{"formula": "amorphous HfO2 with 6.7×10¹⁴ OH/cm²", "case": "reaction O-H* + Hf(OtBu)4 → O-Hf(OtBu)3* + tBuOH (Hf(OtBu)4 = tetrakis(tert-butoxo)hafnium) at a full inhibitor layer of bis(dimethylamino)dimethylsilane (bound by SiMe2(NMe2)2 + H* → SiC4H12N* + C2H7N; 1.7 per nm²), supercell area 1.19 nm², p_gas = 10 Pa", "xc": "transition-state theory on optB88-vdW//r²SCAN+rVV10", "remark": "not checked against measurements; a higher saddle may lie on the way; a surface atom is drawn up, over an unknown barrier; an unconfirmed saddle; one patch of a glass that a learned potential made; with estimated vibrations", "log10(k_rev/s⁻¹) at 250 °C": 12.6, "log10 of the probability of reaction per gas-surface collision at 250 °C": -9.7}
{"formula": "amorphous Al2O3 with 7.2×10¹⁴ OH/cm²", "case": "reaction O-H* + AsH3 → O-AsH2* + H2, supercell area 1.11 nm², p_gas = 10 Pa", "xc": "transition-state theory on ωB97M-V//r²SCAN+rVV10", "remark": "r2SCAN+rVV10 missed its lab check on sticking probabilities; a lower path may exist; a product has no bond to the surface, and might desorb; includes a surface proton's move; one patch of a glass that a learned potential made; the slab has a lower form", "log10(k_rev/s⁻¹) at 250 °C": -3.0}
{"formula": "pristine Ru(0001)", "case": "reaction HfCp(NMe2)3 → C11H22HfN3* + H* (by C-H scission; HfCp(NMe2)3 = (cyclopentadienyl)tris(dimethylamido)hafnium) at a full inhibitor layer of iodoethane (bound by EtI → C2H4* + I* + ½ H2; 2.5 per nm²), supercell area 1.57 nm², p_gas = 10 Pa", "xc": "transition-state theory on rev-vdW-DF2//r²SCAN+rVV10", "remark": "not checked against measurements; a product has no bond to the surface, and might desorb; an unconfirmed saddle; with estimated vibrations", "log10(k_rev/s⁻¹) at 250 °C": 11.1}
{"formula": "bare W(110)", "case": "reaction HfCp(NMe2)3 → C11H22HfN3* + H* (by C-H scission; HfCp(NMe2)3 = (cyclopentadienyl)tris(dimethylamido)hafnium), 1.13 nm² cell, gas at 10 Pa", "xc": "transition-state theory on optB88-vdW//r²SCAN+rVV10", "remark": "r2SCAN+rVV10 missed its lab check on sticking probabilities; crowded by its periodic images", "log10(k_rev/s⁻¹) at 250 °C": 2.9, "log10 of the probability of reaction per gas-surface collision at 250 °C": 0.0}
{"formula": "pristine Cu(111)", "case": "reaction Hf(NMe2)4 → C8H23HfN4* + H* (by C-H scission; Hf(NMe2)4 = tetrakis(dimethylamido)hafnium) at a full inhibitor layer of thiophene (bound by thiophene → C4H3S* + ½ H2; 4.7 per nm²), supercell area 1.48 nm², p_gas = 10 Pa", "xc": "transition-state theory on rev-vdW-DF2//r²SCAN+rVV10", "remark": "not checked against measurements; a product has no bond to the surface, and might desorb; an unconfirmed saddle; the inhibitors move aside, over an unknown barrier; with estimated vibrations", "log10(k_rev/s⁻¹) at 250 °C": 7.6}
{"formula": "clean TiN(100) surface", "case": "reaction RuCp2 → C10H9Ru* + H* (by C-H scission, on the surface's metal atoms; RuCp2 = bis(cyclopentadienyl)ruthenium), supercell area 1.16 nm², p_gas = 10 Pa", "xc": "transition-state theory on r²SCAN+rVV10", "remark": "this method missed its lab check on sticking probabilities; a structure isn't fully relaxed", "log10(k_rev/s⁻¹) at 250 °C": 11.2}
{"formula": "bare Mo(110)", "case": "reaction [CH3S]* + Mo(CO)6 → [CH3S]Mo(CO)5* + CO at a full inhibitor layer of methanethiol (bound by MeSH → CH3S* + ½ H2; 7.8 per nm²), 1.54 nm² cell, gas at 10 Pa", "xc": "transition-state theory on rev-vdW-DF2//r²SCAN+rVV10", "remark": "not checked against measurements; a product has no bond to the surface, and might desorb; from a constrained structure, not a true saddle; with estimated vibrations", "log10(k_rev/s⁻¹) at 250 °C": 4.0}
{"formula": "clean C54-TiSi2(001) surface", "case": "reaction Ru(chd)(CO)3 → Ru(chd)(CO)2* + CO* (with further changes of bonds; Ru(chd)(CO)3 = tricarbonyl(1,3-cyclohexadiene)ruthenium), supercell area 1.57 nm², p_gas = 10 Pa", "xc": "transition-state theory on r²SCAN+rVV10", "remark": "this method missed its lab check on sticking probabilities; other bonds change too; the slab has a lower form; with estimated vibrations", "log10(k_rev/s⁻¹) at 250 °C": 0.8, "log10 of the probability of reaction per gas-surface collision at 250 °C": 0.0}